First-principles data

When Li3Ag4Fe2Cr3O16 [Cm] is calculated with r2SCAN+U, the energy above competing phases is 81 meV/atom.

We ran HSE on Na2AuP [Cmcm] and found that its energy above competing phases is 7 meV/atom.

We ran r²SCAN on Tl2ZnTe2 [Ibam] (remark: with spin-orbit coupling) and found that its energy above competing phases is 53 meV/atom.

We ran r2SCAN+D4 on GeNb9O9Cl20F [Cm, #8] and found that its energy above competing phases is 24 meV/atom.

When PZT 75/25 [R3m, #160] is calculated with HSE (remark: with spin-orbit coupling), the energy above competing phases is 55 meV/atom.

When AlWOF5 [I4/m, #87] is calculated with r2SCAN+U (remark: with spin-orbit coupling), the energy above competing phases is 43 meV/atom.

We ran r2SCAN+U on Tl4TiSnO6 [P2_1/m, #11] and found that its energy above competing phases is 39 meV/atom.

We ran r²SCAN on Mg2HfZr3N6 [C2, #5] and found that its energy above competing phases is 44 meV/atom.

When Hg4As3P5 [P1] is calculated with r2SCAN+rVV10, the energy above competing phases is 9 meV/atom and the cohesive energy is 2.48 eV/atom.

We ran r²SCAN on Sr7Al6HfO18 [R-3, #148] and found that its energy above competing phases is 57 meV/atom.

When Pt2ZrSe4 [I4_1/a, #88] is calculated with r2SCAN+rVV10 (remark: with spin-orbit coupling), the energy above competing phases is 100 meV/atom.

When Au2Be [I4/mmm, #139] is calculated with r²SCAN, the energy above competing phases is -5 meV/atom and the states at Fermi level is 0.23 per eV per atom.

When SrNdGaGeO6 [P-1, #2] is calculated with r²SCAN, the energy above competing phases is 32 meV/atom.

We ran r2SCAN+D4 on Hf2C [R-3m, #166] and found that its energy above competing phases is 41 meV/atom and its states at Fermi level is 0.65 per eV per atom.

When Sr4CrTiV2O12 [Cmmm, #65] is calculated with r2SCAN+U, the energy above competing phases is 26 meV/atom.

When NaBa8Sb7O24 [I-4m2, #119] is calculated with r2SCAN+rVV10, the energy above competing phases is 20 meV/atom.

We ran r2SCAN+U on MnTiSiO5 [P-1, #2] and found that its energy above competing phases is 25 meV/atom.

When BiTa3S6 [R-3c, #167] is calculated with HSE (remark: with spin-orbit coupling), the energy above competing phases is 35 meV/atom.

We ran r2SCAN+rVV10 on AlAsTe [Pnma, #62] and found that its energy above competing phases is 73 meV/atom.

When Ti2Mo2In [I4/mmm, #139] is calculated with r²SCAN, the energy above competing phases is 57 meV/atom and the states at Fermi level is 0.70 per eV per atom.

We ran r2SCAN+rVV10 on MgZnSi2P4 [Pc] and found that its energy above competing phases is 20 meV/atom.

When Sn7As6Te [R-3] is calculated with r²SCAN (remark: with spin-orbit coupling), the energy above competing phases is 53 meV/atom.

We ran r²SCAN on Sr2ZrTi(BO3)4 [P-1] and found that its energy above competing phases is 11 meV/atom.

We ran r2SCAN+U on TlPbCo2GeO4(PO4) [P2_1, #4] and found that its energy above competing phases is 46 meV/atom.